## methylated amorphous SiO2 with 2.8 Si-CH3/nm² and 1.4 OH/nm² (model of SiOCH), RuO4 adsorbed, surface cell area 1.45 nm²
transition-state theory on HSE06-D3(BJ)//r2SCAN+rVV10 results
remark: not checked against measurements; a lower, reacted state exists; one patch of a glass that a learned potential made; the slab may have a lower form
Arrhenius activation energy of molecular desorption at 250 °C: 0.59 eV
log10 of the molecular desorption rate constant in s⁻¹ at 150 °C: 8.4
log10 of the molecular desorption rate constant in s⁻¹ at 250 °C: 9.8
log10 of the molecular desorption rate constant in s⁻¹ at 350 °C: 10.6
log10 of the molecular desorption rate constant in s⁻¹ at 450 °C: 11.3

## clean W(110) surface, methoxo(methyl)bis(methylcyclopentadienyl)hafnium adsorbed on a full inhibitor layer of butanethiol (bound by BuSH → C4H9* + S* + ½ H2; 2.7 per nm²), less one molecule per cell,, surface cell area 1.48 nm²
transition-state theory on r2SCAN+rVV10 results
remark: not checked against measurements; with estimated vibrations
Arrhenius activation energy of molecular desorption at 250 °C: 1.00 eV
log10(A_des / s⁻¹) for molecular desorption at 250 °C: 18.8
log10 of the molecular desorption rate constant in s⁻¹ at 150 °C: 6.8
log10 of the molecular desorption rate constant in s⁻¹ at 250 °C: 9.1
log10 of the molecular desorption rate constant in s⁻¹ at 350 °C: 10.6